tetragonal FePt2 [I4_1/amd]; r2SCAN meta-GGA; ρ 17.09 g/cm³; E_hull (compound itself excluded from the hull) 5 meV/atom; cohesive energy E_c 5.65 eV/atom; DOS at the Fermi level 0.65 per eV per atom
monoclinic ordered CuAlSe1.5S0.5 [C2], vanadium atom occupying an Al lattice site; the study of a defect (r²SCAN, against HSE06's band edges); defect formation energy E_f (E_F at midgap, most favorable chemical potentials) 0.65 eV
La2Au6Sn [P-3m1]; r2SCAN meta-GGA; shear modulus 17 GPa; elastic modulus (E) 47 GPa
orthorhombic MoPt3Si4 [Pnma], isolated Mg solute atom; r2SCAN meta-GGA; solution energy of Mg -0.83 eV; enthalpy of solution of Mg at saturation 0.35 eV; ΔV_rel(Mg) 2.2 Å3
ilmenite-type sodium metaniobate [R-3], (0001) face; r²SCAN+rVV10; γ_surf 0.57 J/m²
trigonal BiAlTeO6 [P312]; r2SCAN meta-GGA; shear modulus 77 GPa; elastic modulus (E) 199 GPa
Bi2Te2S [R-3m], (0001) surface; HSE06, as a correction to r²SCAN+rVV10; HSE06 ionization potential 4.87 eV; HSE06 electron affinity 4.43 eV
orthorhombic Ti4N [Cmmm], (130) face; r²SCAN+rVV10; work function Φ 3.92 eV